Calculated properties

| formula | space group | case | theory | remark | result |
|---|---|---|---|---|---|
| clean InSb (110) | - | reaction Sb(CH3)3(g) → Sb(CH3)2* + CH3* (dissociative adsorption; Sb(CH3)2 goes to the Sb atom and CH3 to the In atom) at two bonded surface atoms (bare In and bare Sb), 1.80 nm² cell | r2SCAN+rVV10 | - | zero-point energy correction to the activation energy from the adsorbed state -0.04 eV; ZPE correction to the transition state energy, referenced to the separated reactants 0.01 eV; ΔZPE_ads before reaction 0.05 eV; ΔZPE of reaction (separated reactants → product) 0.00 eV |
| AbA–BcB stacking of bilayer MoSSe with its Se-Mo-S sheets in Se-to-Se contact | - | under a vertical pressure of 8 GPa, sites lettered from the bottom, anions in capitals | rev-vdW-DF2 | not checked against measurements | electrostatic potential difference (vacuum above minus vacuum below) -106.0 mV; frequency of the shearing vibration between rigid layers 37.2 1/cm; interlayer breathing frequency ω_LB in the rigid-layer model 64.0 1/cm; splitting between the two highest valence bands at K 140 meV; interlayer electrostatic potential difference (top minus bottom, averaged over each layer's atoms) -98.5 mV |
| Pca2_1 Hf₀.₅Zr₀.₅O₂ (111) slab in vacuum (6 cation layers) | - | polar axis c, Hf and Zr in alternate planes, with 1 × (OH⁻ added on the positive face and H⁺ added on the negative face), doped with 1 Ti for Hf per 45 Å² cell, dopants in the outermost cation layer at the polarization's positive face | one-shot HSE06 on r2SCAN+rVV10 orbitals and geometries | not checked against measurements; sensitive to the arrangement of H; the k-mesh can miss a band edge | ionization energy at the positive polar face 7.44 eV; ionisation potential at the negatively polarised face 6.71 eV; EA of the positively polarized surface 2.28 eV; electron affinity of the negative polar surface 1.55 eV; calculated E_g (counting any surface states) 5.16 eV |
| H_i defect in amorphous In-Mg oxide, cation ratio In:Mg = 5:1 | - | charge +1, as a hydroxyl whose O is bonded to In at 2.11 Å, In at 2.21 Å, In at 2.48 Å, with the next O 1.55 Å from H | DFT-r2SCAN | a learned potential made the glass; this method's wavenumbers just missed their lab check | O-H stretching vibration wavenumber without anharmonic correction 2863 1/cm; O-H bond length 1.005 Å; Bader charge on H 0.62 e |
| A-type La₂O₃ | - | N–Zr complex (N_{O}–Zr_{La}), charge +1, spin 1/2, on the O site with 6 La at a mean 2.73 Å, about C1 symmetry, nucleus: Zr with 5 O at 2.05 to 2.22 Å and 1 N at 2.34 Å, part of the defect, 2.34 Å from the atom with the most spin | DFT-HSE06 | this charge is never the stable one; the isotropic part is numerically unsure by about 3 MHz; the isotropic part lacks core polarization | ⁹¹Zr hyperfine interaction tensor eigenvalue closest to zero 7.72 MHz; ⁹¹Zr principal hyperfine coupling constant of intermediate magnitude 8.86 MHz; zirconium-91 principal hyperfine coupling (largest in magnitude) 9.85 MHz |
| gaseous Os(OH)4 | - | name: tetrahydroxoosmium | binary-encounter-Bethe (BEB) theory on G0W0 levels//ωB97X-D3(BJ) | not checked against measurements; a ground state's spin is unsure | maximum total electron-impact ionization cross section 14.2 Å²; position of the maximum in the electron ionisation cross-section 86 eV |
| the reaction C2H6* → 2 CH3* on Al/Ru-terminated RuAl(110) | - | - | r2SCAN+rVV10//rev-vdW-DF2 | the same calculation in rev-vdW-DF2 missed its lab check; only an estimate, as no saddle converged; the slab's lower magnetic state isn't used | energy barrier for the surface reaction from the adsorbed initial state 2.23 eV; transition-state energy relative to the gas-phase reactant 1.78 eV |
| interstitial O near the orthorhombic Hf₀.₅Zr₀.₅O₂(100)/amorphous Al₂O₃ interface | - | 4.7 Å into the orthorhombic Hf0.5Zr0.5O2 from interface 2, bonded to 1 Hf + 2 Zr at charge 0, bonded to 2 Hf + 2 Zr at charge -2 | DFT-HSE06 | one site in one model; the defect moves or rebonds away from this site; its depth differs with its charge; this method missed its lab check; includes rebonding | mass-weighted distortion ΔQ (0/-2) 14.4 amu^½ Å |
| an O vacancy near the interface of amorphous Y2O3 on amorphous SiO2 | - | 0.2 Å into the amorphous SiO2 from interface 1, at a site bonded to 2 Si + 1 Y | DFT-HSE06 | one site in one model | spin-only total magnetic moment of the supercell, charge state +2 0.00 μB; shortest Si-Y distance across the vacancy in charge state +2 3.75 Å |
| In-Zn-O in the amorphous phase (In:Zn at. ratio 1:2) | - | 13 O atoms (those within 4 Å of the defect) at an O vacancy holding one H (charge -1; as H on metal; the missing O was bonded to 3 In and 1 Zn; nearest metals In at 2.2 Å, In at 2.2 Å, Zn at 2.3 Å, In at 2.3 Å and In at 3.1 Å) | DFT-r2SCAN | not checked against measurements; a learned potential made the glass; it may ionize in a larger cell; metals trap two of the electrons, and in HSE06 such forms are almost never as stable as charge +1; without the cell's charged background, about 0.2 eV higher per unit of positive charge | site-averaged initial-state O 1s CLBE shift relative to the same sites without the defect 0.00 eV |
| the aqueous cleavage of the Si-Si bond of SiH2-Si on an edge of a ten-atom cage cut from silicon and capped with H, as on a (100) face (a cluster model of silicon) by F⁻ with NH4⁺ | - | 3 further explicit waters, etchant at 1 mol/L, its parts already together, associative path | B3LYP-D4/C-PCM | this method missed its lab check | Gibbs free energy at 25 °C of the upper point relative to the lower point (points taken from the ωB97M-V barrier) 123.3 kJ/mol |
| alpha-GaN | - | Mn–S complex (Mn_{Ga}–S_{N}), net spin 4 μB at charge +1 and 5 μB at charge 0, in a metastable form at charge +1 | HISS | such barriers missed their lab check, and real ones can be far lower | height of the crossing point above the initial-state minimum in the configuration coordinate diagram, electron capture at q = +1 1.22 eV; Marcus electron-capture barrier, q = +1 1.37 eV; classical barrier to hole trapping by the defect in charge state 0, from configuration-coordinate curves 0.14 eV; Marcus activation energy for hole capture by the defect in charge state 0 0.07 eV |
| amorphous In-Ga-Zn oxide (In:Ga:Zn = 3:2:1) | - | O atom (of a hydroxyl; neighbours Zn at 1.93 Å (which has 4 O), Zn at 1.94 Å (4 O); H at 0.983 Å; 0.98 Å from the defect) at interstitial H (charge +1; as a hydroxyl; nearest metals Zn at 2.4 Å, Ga at 2.5 Å, Zn at 2.5 Å, In at 2.9 Å and In at 3.1 Å), 1 eV broadening, energy scale calibrated to ZnO's measured peak | r2SCAN with a full core hole | such values missed their lab check; a learned potential made the glass | rising-edge energy at 0.25 Mb in the O K-edge absorption spectrum 533.46 eV; center of mass of the O K-edge XAS spectrum between 528 and 548 eV 539.51 eV; 1st peak energy in O K-XANES (of 3 peaks) 538.1 eV; O K-edge XAS peak position (peak 2 of 3) 540.5 eV; E_peak (O K-edge absorption, peak 3 of 3) 543.4 eV |
| C | Fd-3m | Be on C's site next to a vacancy of C, net spin 1 μB at charge +1 and 0 μB at charge 0 | DD-r2SCAN | - | (+/0) defect level above the top of the valence band 0.12 eV; donor ionization energy (+/0) 5.46 eV |
| gas-phase reaction Al(CH3)Cl2 → AlCl + CH3Cl | - | - | transition-state theory on PBE0-D3(BJ) with Lindemann falloff | the same calculation in ωB97M-V missed its lab check on main-group rates | log10 of the pressure-dependent rate constant in s⁻¹ at 300 °C and 100 Pa of N₂ -24.6 |
| Sn(OH)₃-OZn(OH)(H₂O)₂ cluster (model of an In-, Ga-, Zn- or Sn-based oxide such as IGZO or ITO) undergoing Sn-O bond cleavage by H₃PO₄ in aqueous solution | - | 3 further explicit waters, etchant at 1 mol/L, a path on which the metal first binds the new group | LC-ωPBE-D3(BJ)/SMD//B3LYP-D4 | this method missed its lab check; the metal has fewer neighbors than in many solids, so may react far more easily than its film; the metal may hold too few waters; ωB97M-V's barriers on metals are below measured ones; forms with a further bridge, which can be much lower, were left out | Δ‡G at 25 °C (greatest increase from the reactants or any preceding local minimum) 47.1 kJ/mol; log10 of the reaction rate per bond in 1/s from the Eyring equation at 25 °C with 1 M etchant 4.5 |